{"formula": "NaLiMoO4", "sg": "R-3", "xc": "r²SCAN", "calculated direct band gap [eV]": 4.99}